First-principles data

Q: What does r²SCAN give for triclinic MnGa2 intermetallic in P-1, no. 2?
A: The ρ is 7.09 g cm⁻³, the energy above the lowest-energy combination of other phases is 83 meV/atom, the cohesive energy (E_coh) is 3.06 eV per atom and the N(E_F) is 0.46 per eV per atom.

Q: What does the study of a defect (r2SCAN+rVV10, along one configuration coordinate) give for Sb on Te's site in AgMg2InTe4 in I-42m?
A: The total Huang-Rhys (HR) factor of the defect centre is 9.8 and the room-temperature linewidth of the acceptor emission band is 0.26 eV.

Task: estimate the r2SCAN+rVV10 result for H_i in rhombohedral MgHgSeS in R3m, no. 160.
Answer: volume change on inserting one H atom 23.6 Å^3 and difference in total cell magnetic moment (with minus without one interstitial H atom) 0.00 Bohr magnetons

Q: What does r²SCAN give for AgMg8Al15O32 in R-3m?
A: The shear modulus G is 102 GPa and the Young's modulus is 260 GPa.

Task: estimate the r2SCAN+rVV10 result for Ca4YTe5 in I4/mmm.
Answer: ρ 4.74 g cm⁻³, energy above the lowest-energy combination of other phases 15 meV/atom, cohesive energy (E_coh) 4.41 eV per atom and N(E_F) 0.19 per eV per atom

Q: What does r2SCAN+U fit to orders give for CaCoSi2O6 pyroxene (transition: Néel)?
A: The T_N^MF (total-energy mapping) is 28 K, the Curie–Weiss temperature Θ_CW from exchange parameters fitted to magnetic orderings is 13 K, the spin-wave bandwidth from exchange constants fitted to magnetic orderings is 8 meV and the magnon velocity from energy mapping is 0.90 km/s.

Q: What does r²SCAN give for antiperovskite Ti3InC in Pm-3m?
A: The formation energy from the elements is -0.65 eV per atom.

Q: What does the study of a defect in HSE06 (with r2SCAN's lattice and size correction) give for interstitial C in CdZnGe2P4 in I-4?
A: The depth of the defect donor level from the conduction band edge (HSE06 hybrid functional) is 1.05 eV and the deepest defect transition level measured from the nearer of the VBM and CBM (HSE06) is 0.84 eV.

Q: What does r²SCAN give for a neutral O vacancy in MgZr(BO3)2 in R-3 (O-rich)?
A: The defect formation energy is 6.88 eV.

Task: estimate the r²SCAN result for MgAs2O6 in P-31m.
Answer: atomic volume 10.0 A^3/atom

Q: What does r²SCAN give for Cu2BeGeS4 in I-42m?
A: The bulk modulus B_0 is 89 GPa.

Task: estimate the r²SCAN result for orthorhombic Cd3(BO3)(PO4) in Pna21, no. 33.
Answer: formation energy from the elements -2.00 eV per atom

Task: estimate the r²SCAN result for tetragonal titanium manganese antimonide Ti5MnSb2 in I4/mcm, no. 140.
Answer: bulk modulus B_0 113 GPa

Task: estimate the r2SCAN+rVV10 result for hexagonal BaAu2 intermetallic in P6/mmm, no. 191.
Answer: formation energy from the elements -0.77 eV per atom

Task: estimate the HSE06 result for Ca2NCl in R-3m.
Answer: calculated minimum direct band gap 3.56 eV, ρ 2.82 g cm⁻³ and energy above the lowest-energy combination of other phases -119 meV/atom

Task: estimate the r2SCAN+rVV10 result for hexagonal hafnium aluminum carbide Hf5Al3C in P63/mcm, no. 193.
Answer: magnetic moment 0.00 μB per atom

Task: estimate the LDA result for Zr3GaO in Cmcm.
Answer: magnetic moment 0.00 μB per atom

Q: What does r2SCAN, against HSE06's band edges give for Ge_As in monoclinic AuAsO4 in C2/c, no. 15?
A: The depth ΔE of the deepest defect level from the closer of E_c and E_v is 1.45 eV and the E_A − E_V of the dopant is 1.45 eV.

Task: estimate the HSE06 result for tetragonal Hg4CdTeSe4 in I-4m2, no. 119.
Answer: magnetic moment 0.00 μB per atom

Task: estimate the r²SCAN result for monoclinic nickel iron vanadium oxide NiFeV4O12 in C2/m, no. 12.
Answer: ρ 4.24 g cm⁻³, energy above the lowest-energy combination of other phases 32 meV/atom and cohesive energy (E_coh) 5.71 eV per atom

Task: estimate the r2SCAN+rVV10 result for triclinic Na2Cu(C3H2O3N3)4·6H2O in P-1, no. 2.
Answer: formation energy from the elements -0.84 eV per atom

Q: What does r²SCAN give for neutral V_Se in tetragonal scandium indium selenide Sc2InSe in P4/nmm, no. 129?
A: The ΔM_tot per vacancy is 0.00 Bohr magnetons.

Task: estimate the r2SCAN+rVV10 result for monoclinic ZnInSiAs3 in Cm, no. 8.
Answer: formation energy from the elements -0.27 eV per atom

Q: What does r²SCAN give for cubic Ti3SbH in Pm-3m, no. 221?
A: The shear modulus G is 68 GPa and the Young's modulus is 175 GPa.